DFT results

Q: What does RPBE on rescaled r2SCAN geometries give for a free-standing 3.11 nm thick (0001) film of trigonal intermetallic Pt2Al3 (P-3m1, no. 164) (30 atomic layers, Al termination top and bottom, bulk-truncated d12(Al–Pt) = 0.97 Å) (remark: not checked against measurements)?
A: The excess energy over the bulk crystal (0 K) is 0.087 eV/atom and the excess energy per nominal surface area (0 K) is 1.33 J/m².